Compound; Space group; Method; Result
Sr3Ti2SnO9; P4/mmm, no. 123; PBEsol; reciprocal of the direction-averaged inverse hole effective mass 1.119 m_e
ordered ZnTe0.75S0.25; Cm, no. 8; PET-OMat-S+D3(BJ) (machine-learned potential); cell volume per atom 25.9 Å3/atom